Calculated properties

HSE06 with spin-orbit coupling where it matters, at 300 K run on Nb2Se9 in P-1 finished: electron density-of-states effective mass (HSE06) = 2.68 m_0
HSE06 with spin-orbit coupling where it matters, at 300 K run on Cd5Te4S in R3m, carriers: both finished: electron density-of-states effective mass (HSE06) = 0.13 m_0, density of states effective mass of holes calculated with the HSE06 hybrid functional = 0.50 m_0
HSE06 with spin-orbit coupling where it matters, at 300 K run on AlMnSi in I4mm finished: electron density-of-states effective mass (HSE06) = 2.02 m_0
HSE06 with spin-orbit coupling where it matters, at 300 K run on silicon monophosphide (SiP) in P-3m1 finished: electron density-of-states effective mass (HSE06) = 1.07 m_0
DFT-HSE06 run on 2H-tin(IV) sulfide in P-3m1 finished: electron density-of-states effective mass (HSE06) = 1.74 m_0, HSE06 Fermi surface complexity factor for electrons = 7.4, HSE06 electron effective mass along the lightest direction = 0.36 m_0, largest principal electron effective mass (HSE06) = 1.00 m_0, assured n-type complexity factor calculated with the HSE06 hybrid functional = 7.4, assured HSE06 electron DOS effective mass = 1.74 m_0
DFT-HSE06 run on Sr6HoScB6O18 in R-3 (remark: without spin-orbit coupling) finished: electron density-of-states effective mass (HSE06) = 0.90 m_0, HSE06 Fermi surface complexity factor for electrons = 0.8, HSE06 electron effective mass along the lightest direction = 0.96 m_0, largest principal electron effective mass (HSE06) = 1.16 m_0, smallest HSE06-calculated vertical energy difference between the electron band and the next band near the CB edge = 0.03 eV, assured n-type complexity factor calculated with the HSE06 hybrid functional = 0.8
HSE06 with spin-orbit coupling where it matters, at 300 K run on AlSi4C4N in Pmn21 finished: electron density-of-states effective mass (HSE06) = 0.60 m_0
HSE06 with spin-orbit coupling where it matters, at 300 K run on In2TeS5 in Pnma, carriers: electrons finished: electron density-of-states effective mass (HSE06) = 1.29 m_0